DFT results

1. KCuThS3 [Cmcm]: r²SCAN centre of gravity of the occupied Th 5f states with respect to the top of the valence band -1.53 eV, 3p-projected electron count per S site in the occupied bands 4.7, centre of gravity of the occupied S 3p states with respect to the top of the valence band -2.42 eV